Calculated properties

| formula | symmetry | case | theory | remark | result |
|---|---|---|---|---|---|
| α-cristobalite SiO2(101) with 4.9 single silanols per nm² | - | band of the Si-O stretch of O bonded to Hf and Si (mixed with the Hf-O stretch of O bonded to Hf and Si; one mode per cell) at the reacting site before the step O-HfI3* + H2O → O-HfI2(OH)* + HI (earlier: HfI4 binds at O-H and loses I as HI), 1.6 nm² cell | rev-vdW-DF2 | such values missed their lab check in r2SCAN+rVV10 | ν̃_harm 988 cm⁻¹ |
| β-Si3N4(0001) with 6.0 NH2 and 6.0 NH per nm² | - | band of the antisymmetric N-H stretch of NH2 bonded to Si (one mode per cell) at the reacting site after the step Ru(dmbd)(CO)3 → Ru(dmbd)(CO)2* + CO (dmbd = 2,3-dimethylbutadiene), 1.5 nm² cell | PBEsol | such values missed their lab check in r2SCAN+rVV10; the product may have lower forms | ν̃_harm 3478 cm⁻¹ |
| 4H-SiC | P63mc | Al on Si's site next to B on C's site, 4H polytype, charge +4, C3v symmetry, local vibrational mode: the highest of 2, mostly of atoms other than the defect's B, 2-fold degenerate, in a phonon gap | RPBE at r2SCAN's lattice | its lab check passed, but had no case like this | ν_harm 686 cm⁻¹ |
| o-hafnium dioxide | Pca2_1 | C_O-Mg_Hf, charge +1, at a 3-fold site of O, C1 symmetry, local vibrational mode: the 2nd highest of 2, an asymmetric O-C-O stretch | r2SCAN | its lab check passed, but had no case like this | ν_harm 883 cm⁻¹; harmonic frequency with ¹³C substituted for ¹²C at the defect C atom 862 cm⁻¹; harmonic vibrational frequency with ¹⁸O substituted for ¹⁶O at an O site 1.42 Å from the defect C atom 872 cm⁻¹ |